Simulation summary

Q: What does r2SCAN+SOC give for Au2Y (001) (I4/mmm) (film 8.9 angstroms in thickness)?
A: The density of states N(E) averaged over approximately EF ± 0.2 eV is 0.719 states/eV per atom.

Task: estimate the vdW-DF-cx result for Sn4AuPd2 (110) (C2/m) (film 11.2 angstroms in thickness).
Answer: density of states N(E) averaged over approximately EF ± 0.2 eV 0.420 states/eV per atom